DFT results

crystal	symmetry	theory	formation energy from the elements [eV per atom]
Mg$_2$LaTaO$_6$	R$\bar{3}$, #148	DFT-PBE	-2.9
CdHfO$_3$	R3c, #161	SevenNet-0+D3(BJ) (machine-learned potential)	-2.6